Computed values

[r2SCAN+rVV10] Ge(111) covered by MgAl2Se4(0001): ideal work of separation (W_sep) = 0.469 J/m^2, minimum distance across the interface d_min = 3.57 Å, interface dipole = -0.282 eV
[r2SCAN+rVV10] TiSi(001) covered by CoSi2(111): ideal work of separation (W_sep) = 3.73 J/m^2, minimum distance across the interface d_min = 2.30 Å, Φ(film) − Φ(substrate) = 1.23 eV
[r2SCAN+rVV10] TiN(100) covered by Sb2Te(0001): ideal work of separation (W_sep) = 0.650 J/m^2, minimum distance across the interface d_min = 3.03 Å, Φ(film) − Φ(substrate) = 1.54 eV
[r2SCAN+rVV10] 4H SiC(10-10) covered by AlB2(0001) (remark: this method failed a lab check: work of separation): ideal work of separation (W_sep) = 3.01 J/m^2